DFT results

HISS run on missing O atom with S added, near the boundary of amorphous HfO2 on amorphous In3GaZn2O8, a-In3GaZn2O8 side of interface 1, d = 0.5 Å (remark: one site in one model; the same calculation in HSE06 missed its lab check) finished: thermodynamic charge-state transition energy (+2/0) measured from the valence band top of amorphous In3GaZn2O8 = 1.69 eV
hybrid DFT (HSE06) run on W on In's site with added H near the interface of amorphous Al2O3 on amorphous In3GaZn2O8, 2.5 Å into the amorphous In3GaZn2O8 from interface 1 (remark: one site in one model; one charge is only metastable; includes a wider rearrangement of the stack; its depth differs with its charge; this method missed its lab check) finished: thermodynamic charge-state transition energy (+4/+3) measured from the valence band top of amorphous In3GaZn2O8 = 3.59 eV